DFT results

| Crystal | Symmetry | measured | Functional | Remark | E<sub>f</sub> [eV/atom] |
|---|---|---|---|---|---|
| Ga2TeS | R-3m | - | PBE | - | -0.24 |
| CrGa<sub>2</sub>B<sub>2</sub> | Imm2, #44 | - | PET-OMat-S (machine-learned potential) | - | 0.22 |
| epsilon-Cu3Sb | Pmmn | Cu3Sb (phase not stated): formation enthalpy = -2.5 kcal/mol (298 K) | PBE | doubtful: it includes the strain energy of another functional's geometry | 0.10 |
| Li<sub>3</sub>Ag<sub>5</sub> | P3m1, #156 | - | PBEsol | - | -0.07 |
| Zr<sub>2</sub>SeTe<sub>3</sub> | P3m1, #156 | - | rev-vdW-DF2 | doubtful: it includes the strain energy of another functional's geometry | -0.89 |
| Ti<sub>3</sub>W<sub>3</sub>Al<sub>2</sub>C<sub>4</sub> | P-3m1, #164 | - | PET-OMat-S (machine-learned potential) | - | -0.50 |
| CrMoCSi | R3m, #160 | - | LAK | doubtful: it includes the strain energy of another functional's geometry | 0.15 |
| In<sub>2</sub>GaBAs<sub>4</sub> | I-4, #82 | - | PBEsol | - | -0.10 |